Computed values

## Al1 As1 Ga2 P2 [P-3m1, no. 164]
DFT-r2SCAN results
density of states within about 0.2 eV of the Fermi level: 0.390 states/eV per atom

## NbO-type tungsten mononitride, +2% biaxial strain in the (001) plane
DFT (LDA) results
density of states within about 0.2 eV of the Fermi level: 0.308 states/eV per atom
energy relative to the unstrained cell: 26.24 meV/atom
mean in-plane stress, positive in tension: 18.05 GPa

## Al1 C2 Ge1 Ti4 [P-6m2, no. 187]
BEEF-vdW results
density of states within about 0.2 eV of the Fermi level: 0.401 states/eV per atom

## InYSn2 [P4/mmm]
DFT (LDA) results
density of states within about 0.2 eV of the Fermi level: 0.415 states/eV per atom